DFT results

Within PBEsol+U, Ag2RhF8 (space group C2/m, monoclinic) (remark: without LO-TO splitting) is found to have a highest optical phonon frequency at Γ of 571 cm^-1. Within DFT-r2SCAN, CdSe2O5 (space group C2/c, monoclinic) (remark: has imaginary modes; without LO-TO splitting) is found to have a highest optical phonon frequency at Γ of 874 cm^-1. In2ZrF6 (space group C2/m) was studied in r2SCAN+rVV10 (remark: has imaginary modes; without LO-TO splitting), where its highest optical phonon frequency at Γ equals 581 cm^-1. Within r2SCAN+U, Mg14CoMnO16 (space group P4/mmm, tetragonal) (remark: without LO-TO splitting) is found to have a highest optical phonon frequency at Γ of 630 cm^-1.